In₄Pd₂GaAl [P6̄m2]
functional: mBEEF
density of electronic states g(E) within roughly 0.2 eV on either side of the Fermi level: 0.382 states/eV per atom

TiSnTaSe₆ [P3m1]
functional: DFT-LDA
density of electronic states g(E) within roughly 0.2 eV on either side of the Fermi level: 0.356 states/eV per atom